Computed values

formula; space group; system; functional; remark; density of states within about 0.2 eV of the Fermi level [states/eV per atom]
Ni6InAs; P4/mmm; +1.2% biaxial strain in the (100) plane; rSCAN; doubtful; 0.594